First-principles data

Within hybrid DFT (HSE06), rhombohedral cobalt tin fluoride (CoSnF₆) (space group R3̄, rhombohedral) is found to have a net magnetization of 0.4 Bohr magnetons per atom.
Within HSEsol, monoclinic intermetallic MnAu₈Cu₂ (space group C2/m, monoclinic) (+0.75% equibiaxial strain in (100)) is found to have a net magnetization of 0.4 Bohr magnetons per atom.
Nb3Fe2Ni (space group I4/mmm) was studied in DFT (r2SCAN) (remark: doubtful), where its net magnetization equals 0.3 Bohr magnetons per atom.
tetragonal manganese cobalt niobium silicide (MnCoNbSi₂) (space group I4̄m2, tetragonal) was studied in DFT (r2SCAN) (remark: not the ground state), where its net magnetization equals 0.9 Bohr magnetons per atom.
Within mBEEF, Sr2CrSbO6 (space group C2/m) (spins up-up-down) is found to have a net magnetization of 0.1 Bohr magnetons per atom.
FeSbO4 (space group I41md) (+1.2% biaxial strain in the (001) plane) was studied in HSE03, where its net magnetization equals 0.0 Bohr magnetons per atom.
Within DFT (LDA), orthorhombic manganese molybdenum arsenide (MnMoAs₂) (space group Pmn2₁, orthorhombic) (spiral magnetic structure, 90° turn angle) is found to have a net magnetization of 0.0 Bohr magnetons per atom.
tetragonal neptunium rhodium germanide (NpRh₂Ge₂) (space group I4/mmm, tetragonal) (uniaxial strain ∥ [001]: +3%) was studied in BEEF-vdW (remark: doubtful: the cell isn't fully relaxed), where its net magnetization equals 0.9 Bohr magnetons per atom.
orthorhombic intermetallic Ca₂SmIr (space group Cmcm, orthorhombic) was studied in r²SCAN+SOC, where its net magnetization equals 1.5 Bohr magnetons per atom.
Within DFT-PBEsol, tetragonal chromium tantalum fluoride (CrTaF₆) (space group P4/mmm, tetragonal) (P4/mmm ordered phase, 67% dissimilar pairs) (remark: doubtful) is found to have a net magnetization of 0.4 Bohr magnetons per atom.
Within DFT-PBEsol, tetragonal calcium cobalt nickel germanide (CaCoNiGe₂) (space group I4̄m2, tetragonal) (-3% equibiaxial strain in (001)) is found to have a net magnetization of 0.0 Bohr magnetons per atom.
Within DFT-PBEsol, KNp2Te6 (space group Immm) (+3% biaxial strain in the (001) plane, other dimensions held) (remark: doubtful: the k-mesh, or the interpolation on it, may be too coarse) is found to have a net magnetization of 0.7 Bohr magnetons per atom.
tetragonal neodymium manganese oxide (Nd₂MnO₄) (space group I4/mmm, tetragonal) (fixed Nd₂CuO₄ cell) was studied in DFT (r2SCAN) (remark: doubtful: a control may not isolate what it is meant to, or may not be quite as described), where its net magnetization equals 1.6 Bohr magnetons per atom.
Within HSEsol, rhombohedral intermetallic CrRuIrGa (space group R3m, rhombohedral) is found to have a net magnetization of 0.0 Bohr magnetons per atom.
rhombohedral MnGeF₄ (space group R3̄m, rhombohedral) was studied in r²SCAN+rVV10, where its net magnetization equals 0.8 Bohr magnetons per atom.
Within DFT-PBEsol, MnTe (space group R-3m) is found to have a net magnetization of 0.0 Bohr magnetons per atom.
W3CoNi4 (space group P4/mmm) (on the lattice of Fe3CoNi4) was studied in SCAN, where its net magnetization equals 0.3 Bohr magnetons per atom.
Within hybrid DFT (HSE06), CoNi5Al2 (space group I4/mmm) is found to have a net magnetization of 0.5 Bohr magnetons per atom.
CrAlF6 (space group Fm-3m) (on the lattice of MoAlF6) was studied in DFT (r2SCAN), where its net magnetization equals 0.4 Bohr magnetons per atom.
hexagonal intermetallic NbCo₂ (space group P6₃/mmc, hexagonal) (-1.5% equibiaxial strain in (101̄0)) was studied in DFT (r2SCAN), where its net magnetization equals 1.3 Bohr magnetons per atom.
tetragonal intermetallic CeReIn₅ (space group P4/mmm, tetragonal) was studied in DFT (r2SCAN), where its net magnetization equals 0.1 Bohr magnetons per atom.
cubic intermetallic VMnFeIn (space group F4̄3m, cubic) was studied in DFT-PBEsol (remark: doubtful), where its net magnetization equals 0.2 Bohr magnetons per atom.
tetragonal intermetallic DyNb₂Al₄ (space group I4/mmm, tetragonal) was studied in MVS, where its net magnetization equals 0.7 Bohr magnetons per atom.
Within DFT (LDA), tetragonal U₂N₂Te (space group I4/mmm, tetragonal) (shear strain of +5.4% between the [100] and [001] directions) is found to have a net magnetization of 0.8 Bohr magnetons per atom.